HSE06 run on HfZrO4 (space group Pc), interstitial Cr, an ordered alloy, in the lowest form on its migration path (remark: a rival form or path lies close; not checked against measurements) finished: relaxation volume for q = +3, E_F at the VBM = 20.4 Å3, relaxation volume in charge state +3 with the Fermi level at the conduction band minimum = 25.6 Å3
harmonic transition-state theory on RPBE//rev-vdW-DF2 run on surface-mediated loss of the CH3N(CH3)CH2C(CH3)O ligand, Ni(CH3N(CH3)CH2C(CH3)O)* → Ni* + CH3N(CH3)CH2C(CH3)O*, on Al/Ni-terminated NiAl(110) finished: log10 of the forward rate constant in s⁻¹ at 200 °C = -4.0, log10 of the forward rate constant in s⁻¹ at 300 °C = -1.3, log10 of the forward rate constant in s⁻¹ at 400 °C = 0.6, 300 °C reverse rate constant per site at unit coverages, log10(k/s⁻¹) = 6.9
HSE06 run on diamond-cubic germanium, O–O complex (O_i–O_i), most stable geometry for each charge state finished: algebraically smallest eigenvalue of P_ij, the elastic dipole tensor, in the 0 charge state (positive if the crystal expands) = 5.3 eV, second-largest principal component of the elastic dipole tensor for charge state 0 (positive if the defect expands the lattice) = 9.9 eV, largest eigenvalue of the defect force-dipole tensor at charge 0 (positive when the defect expands the lattice) = 14.9 eV
r2SCAN run on nitrogen-on-oxygen substitutional defect in InGaZnO4 (amorphous, low density, 5.24 g/cm³), site average, E_F at the conduction-band edge, referenced to ½N2 and ½O2 (remark: a learned potential made the glass; not checked against measurements, and a related check on crystals missed) finished: energy of formation for charge state +1 = 5.71 eV, energy of formation for charge state -1 = 3.99 eV
ωB97M-V//r²SCAN+rVV10 run on amorphous Si3N4 with 4.3 NH2 and 4.3 NH per nm², reaction N-H* + Ru(EtCp)(NC4H4) → N-Ru(NC4H4)* + EtCpH (Ru(EtCp)(NC4H4) = (ethylcyclopentadienyl)(pyrrolyl)ruthenium), 1.16 nm² cell (remark: not checked against measurements; a structure isn't fully relaxed; its edge-sharing tetrahedra may be unusually reactive; one patch of a glass that a learned potential made; the slab has a lower form) finished: net reaction energy with reactants and products at infinite separation = 2.95 eV, desorption energy of the gaseous by-product = 1.72 eV
scalar-relativistic Hartree-Fock run on single gas-phase pair of neutral N and Ta atoms, different orbitals for different spins, lowest state found (remark: unlike r2SCAN's) finished: net number of unpaired electrons at 0.45 Å = 2, net number of unpaired electrons at 0.9 Å = 4, net number of unpaired electrons at 1.3 Å = 2, net number of unpaired electrons at 1.4 Å = 2, net number of unpaired electrons at 1.5 Å = 2
r²SCAN ΔSCF on r²SCAN+rVV10 geometries run on clean (0001)-oriented α-Al2O3 surface, C atom (bonded to 3 H and C; C-C 1.47 Å) of intact adsorbed acetylacetone (enol), adsorbed at a surface density of 0.73 × 10¹⁴ per cm² (remark: not checked against measurements; at best metastable, as a reacted form is lower) finished: C 1s binding energy shift relative to C bonded to 3 H and C in gas-phase Hacac (1.49 Å from its heavy neighbor) = -0.11 eV, initial-state part of the C 1s shift (relative to C bonded to 3 H and C in gaseous Hacac, 1.49 Å from its heavy neighbour) = 0.85 eV, final-state (screening) part of the C 1s shift (relative to C bonded to 3 H and C in gaseous Hacac, 1.49 Å from its heavy neighbour) = -0.96 eV
PBEsol + Boltzmann transport with a constant mean free path run on Y5Ni2Bi (space group I4/mcm), r2SCAN structure (remark: not checked against measurements) finished: orbital contribution to the transverse MR ratio (3-axis avg., B·λ = 100 T·nm) = 5.3 %, orbital contribution to the transverse MR ratio (3-axis avg., B·λ = 1000 T·nm) = 110 %, longitudinal orbital MR (three-axis average, field × mean free path = 100 T nm) = 2.8 %, longitudinal orbital MR (three-axis average, field × mean free path = 1000 T nm) = 37 %
LAK on r²SCAN geometries run on rhombohedral InGaZnO4 (R3m) with Zr substituting for 11.1% of the Zn (1.4×10²¹ dopants per cm³), crystal with separate Ga and Zn layers, neutral dopants in a periodic supercell, undoped r2SCAN lattice parameters, without SOC (remark: not checked against measurements) finished: center of the conduction-band Zr d level relative to the valence band edge = 4.99 eV, offset from the valence band maximum to the low-energy edge of the zirconium d resonance in the conduction band = 4.81 eV, Zr d-level top in the CB (relative to VBM) = 5.14 eV, fractional occupation of the Zr d level in the conduction band = 0.0 %, Zr character of the Zr d level in the conduction band = 63 %
transition-state theory on r²SCAN+rVV10 run on a-HfO2 with a surface OH coverage of 6.7 per nm², reaction [C4H9S]* + MoCl5 → Cl* + [C4H9S]MoCl4 at a full inhibitor layer of butanethiol (bound by BuSH + OH* → C4H9S* + H2O; 3.3 per nm²), 10 Pa gas pressure, 1.19 nm² cell (remark: not checked against measurements; an unconfirmed saddle; in the adsorbed product the ligand only bridges to the surface; one patch of a glass that a learned potential made; with estimated vibrations) finished: log10(k_rev/s⁻¹) at 400 °C = 8.8
HSE06 run on wurtzite AlN (space group P63mc), Si on Al's site, in its lowest form at each charge (remark: not checked against measurements) finished: lowest eigenvalue of the elastic dipole tensor in charge state -1, with the Fermi level at the VBM (positive for lattice expansion) = 1.0 eV, intermediate principal component of the defect elastic dipole in charge state -1, Fermi energy at the valence-band maximum, positive for a defect that expands the host = 3.8 eV, most positive principal value of the elastic dipole tensor for charge state -1, Fermi level pinned at the VBM (positive for an expansive defect) = 8.5 eV
transition-state theory on rev-vdW-DF2//r²SCAN+rVV10 run on methylated amorphous SiO2 with 2.8 Si-CH3/nm² and 1.4 OH/nm² (model of SiOCH), reaction Mo(C6H6)2 → Mo(C6H6)* + C6H6, 10 Pa gas pressure, 1.45 nm² cell (remark: this method missed its lab check on sticking probabilities; a lower path may exist; a structure isn't fully relaxed; an upper limit; from a constrained structure, not a true saddle; one patch of a glass that a learned potential made; the slab may have a lower form; with estimated vibrations) finished: log₁₀ of the net reaction rate per surface site (s⁻¹) at 150 °C, side reactions ignored = -23.3, log₁₀ of the net reaction rate per surface site (s⁻¹) at 250 °C, side reactions ignored = -18.3, log₁₀ of the net reaction rate per surface site (s⁻¹) at 350 °C, side reactions ignored = -14.8, log₁₀ of the net reaction rate per surface site (s⁻¹) at 450 °C, side reactions ignored = -12.4
r²SCAN+rVV10 run on bare TiN(100) slab, full inhibitor layer of imidazole (bound by imidazole → C3H3N2* + ½ H2), grafting density 3.9 molecules/nm², 1.78 nm² simulation cell finished: average N-Ti bond length to the surface = 2.26 Å, average C-Ti bond length to the surface = 2.59 Å, mean Bader charge of the largest adsorbed fragment of a molecule = -0.63 e, change in cell dipole moment relative to the uninhibited surface, positive with the positive end outward = -2.59 e Å
LDA run on monoclinic P21/c ZrO2 doped with 6.25% Ce on the cation sites, epitaxially strained to the (001) plane of the polar phase at +1% biaxial strain, in its own lowest-energy orientation, single Zr30Ce2O64 SQS (remark: not checked against measurements) finished: one third of the trace of the static dielectric tensor at fixed strain = 20.9, ε_⊥ at constant strain (long axis ∥ film normal, twofold axis in the film plane) = 17.3, mean optical dielectric constant = 5.47, minimum principal value of the static relative permittivity tensor at fixed strain = 17.1, intermediate principal low-frequency dielectric constant at constant strain, ionic plus electronic = 22.2, highest principal static relative permittivity at constant strain = 23.5
DD-PBE0 + transition-state theory with r²SCAN prefactors run on H interstitial in an amorphous Ga-Zn mixed oxide (Ga:Zn = 5:1 by moles of metal), sample #5, 174 atoms (remark: a learned potential made the glass; the activation energy is too high, to judge by measurements) finished: log₁₀(D / cm² s⁻¹) in charge state +1 at 100 °C = -17.1, log₁₀(D / cm² s⁻¹) in charge state +1 at 200 °C = -13.9, log₁₀(D / cm² s⁻¹) in charge state +1 at 300 °C = -11.8, log₁₀(D / cm² s⁻¹) in charge state +1 at 400 °C = -10.4
HSE06 (partly with r²SCAN force constants) + T-matrix and Boltzmann transport run on cubic boron monophosphide, N substitutional on P (N_P), with 1 × 10²⁰ cm⁻³ of charge-neutral defects (remark: the same calculation in r2SCAN missed its lab check) finished: lattice thermal conductivity reduction at 300 K = 26 %, increase in thermal resistivity at 300 K = 0.65 m K/kW
RPBE ΔSCF on r²SCAN+rVV10 geometries run on clean Ru(0001), O atom (bonded to S, and to Ru of the surface; one of 2 alike) of intact adsorbed SO2, adsorbed at a surface density of 0.99 × 10¹⁴ per cm² finished: Fermi-referenced O 1s XPS binding energy calibrated to a single measured peak = 530.27 eV
r²SCAN+rVV10//rev-vdW-DF2 run on the reaction WF6* + Si* → WF5* + SiF* on W(110) (remark: this method puts whole depositions too far uphill; an adsorbed state has a lower form, perhaps behind a barrier) finished: reaction energy relative to isolated adsorbed species, without coadsorbate interactions = -2.44 eV
RPBE on rescaled r²SCAN geometries run on nickel disilicide (space group No. 225), isolated 1.24 nm thick (111) slab, atomic layers: 12, termination: Si on Ni (both faces), unrelaxed first interlayer spacing: 0.78 Å, temperature: 300 K, current direction: [1-21] (remark: not checked against measurements) finished: ballistic conductance divided by width (G_b/W) = 9.01 G₀/nm, ballistic conductance per unit area = 0.552 ×10¹⁵ S/m², ballistic conductance per area normalized to the bulk value = 0.890, conductivity relative to bulk at the same constant relaxation time = 0.786
detailed balance with unit sticking on optB88-vdW//rev-vdW-DF2 run on Al(CH3)2Cl adsorbed on θ-CuAl2(001) with Al termination (remark: the same calculation in rev-vdW-DF2 missed its lab check on binding energies) finished: log10 of the desorption rate constant in s⁻¹ at 200 °C = 3.1, log10 of the desorption rate constant in s⁻¹ at 300 °C = 5.5, log10 of the desorption rate constant in s⁻¹ at 400 °C = 7.1
HSE06 on r²SCAN+rVV10 geometries run on Sc-doped polar orthorhombic Hf0.5Zr0.5O2 (Pca2₁) with Sc on 6.25% of cation sites and charge-compensating vacancies on 1.56% of O sites, film orientation (001), biaxial strain -2%, one Hf15Zr15Sc2O63 SQS, switching path: uniform, polar ↔ spacer layer swap (remark: not checked against measurements) finished: transition-state energy for polarization switching, relative to the initial polar state = 52.6 meV per formula unit
r²SCAN-D4//ωB97X-D3(BJ) run on gaseous MoCl3(NEt2), name: trichloro(diethylamido)molybdenum (remark: the singlet is spin-contaminated, so the true gap is probably about twice this) finished: singlet–triplet electronic energy gap (E_S − E_T) = 0.33 eV
HSE06 run on 4H-carborundum (space group No. 186), vacancy–B complex (V_C–B_C), most stable geometry for each charge state (remark: not checked against measurements) finished: thermodynamic transition level ε(+1/0) relative to the valence band maximum at a hydrostatic volumetric strain of -1.5% = 1.957 eV, thermodynamic transition level ε(+1/0) relative to the valence band maximum at a hydrostatic volumetric strain of +1.5% = 1.997 eV, (+1/0) charge transition level above the VBM at -2% biaxial strain in the (001) plane = 1.745 eV, (+1/0) charge transition level above the VBM at +2% biaxial strain in the (001) plane = 1.906 eV, thermodynamic transition level (+1/0) relative to the valence band maximum, uniaxial stress along [100] giving -1% strain, energetically preferred orientation = 1.841 eV, thermodynamic transition level (+1/0) relative to the valence band maximum, uniaxial stress along [100] giving +1% strain, energetically preferred orientation = 1.928 eV
r²SCAN+rVV10 run on phosphosilicate glass with one P to eight Si (modelled as Si32P4O74), reaction Si-O + HF → Si-F + H-O of one molecule with one Si-O bond, at one 1.63 Å bond picked for a low transition state, with the attacked Si bonded to 4 O, and the leaving O to 2 Si at an angle of 127° to the bond, in the product (remark: the glass is a bond-switching model) finished: distance of the departing oxygen atom from the attacked silicon atom = 2.76 Å, distance between the attacked Si and the F of the molecule = 1.59 Å, internuclear distance r from the transferred H to the F of the attacking molecule = 2.00 Å, interatomic distance between the departing O and the migrating H = 0.97 Å
r2SCAN run on amorphous oxide with a metal composition of In:Ga:Zn = 5:1:3, O atom (bonded to 3 In and 1 Zn; 1.74 Å from the defect) at an O vacancy (charge 0; the missing O was bonded to 4 In; nearest metals In at 1.7 Å, In at 1.9 Å, In at 2.1 Å, In at 2.6 Å and Zn at 3.2 Å) (remark: not checked against measurements; a learned potential made the glass; it may ionize in a larger cell; with the core hole its sign may differ) finished: initial-state contribution to the O 1s binding energy shift from the average over O atoms in the defect-free film = -0.06 eV, O 1s BE shift (initial state only, same atom, defective minus pristine) = -0.11 eV
r2SCAN run on fcc iridium (space group No. 225), N in an interstitial position (N_i), at the global minimum of its migration energy profile (remark: the same calculation in PBEsol missed its lab check) finished: defect relaxation volume = 10.5 Å3
RPBE//r²SCAN+rVV10 run on bare Cu(111) following fluorine adsorption, 4.6 × 10¹⁴ cm⁻² F added, reaction 1/2 F2(g) → F(surface), surface unit cell of 0.66 nm² (remark: r2SCAN+rVV10 missed its lab check) finished: coverage-averaged reaction energy, 0 → this coverage = -2.44 eV, mean reaction energy between 1.5 nm⁻² and this coverage = -2.45 eV
transition-state theory on optB88-vdW//r²SCAN+rVV10 run on a-Ta2O5 with a surface OH coverage of 4.7 per nm², MoO2Cl2 adsorbed on a full inhibitor layer of acetic acid (bound by AcOH + OH* → C2H3O2* + H2O; 3.9 per nm²), 10 Pa gas pressure, 1.27 nm² cell (remark: not checked against measurements; one patch of a glass that a learned potential made; the slab has a lower form; with estimated vibrations) finished: log₁₀ of the equilibrium fractional surface coverage of the undissociated molecule at 400 °C, reactions excluded = -5.2
HSE06 run on diamond cubic Si (space group Fd-3m), Au on Si's site next to B on Si's site, charge 0, spin 1, about C1 symmetry, nucleus: Si with 4 Si at 2.35 to 2.36 Å, 6.82 Å from the atom with the most spin (remark: the ground state is unsure; the isotropic part lacks core polarization) finished: ²⁹Si A-tensor principal component of least magnitude = -8.57 MHz, ²⁹Si A-tensor principal component of second-largest magnitude = -8.91 MHz, largest-magnitude principal value of the ²⁹Si hyperfine tensor = -15.7 MHz
PBE0-D3(BJ) run on gas-phase reaction YCl2(NHMe) → YCl2 + NHMe (remark: not checked against measurements) finished: bond strength as the dissociation enthalpy at T = 298 K = 377.6 kJ/mol, molar reaction entropy Δ_rS_m at 298 K and 1 bar = 163 J/(mol K)
r²SCAN + dilute-defect thermodynamics with r²SCAN vibrations run on Ru2Si (space group Pnma), Si on Ru's site, site of multiplicity 4 and symmetry .m., lowest such form found (remark: not checked against measurements) finished: lg c_d at thermal equilibrium, 400 °C, stoichiometric material, c_d per lattice site = -7.5, log10 c_eq (per lattice site) at 400 °C, Ru-rich by 0.2 at.% = -12.3, log10 c_eq (per lattice site) at 400 °C, Si-rich by 0.2 at.% = -2.7
scalar-relativistic LDA run on single gas-phase pair of neutral Y and Nb atoms, lowest-energy state found, zero impact parameter, as a function of c.m. collision energy (remark: not checked against measurements) finished: minimum internuclear distance at a collision energy of 1000 eV = 0.650 Å, minimum internuclear distance at a collision energy of 3000 eV = 0.4653 Å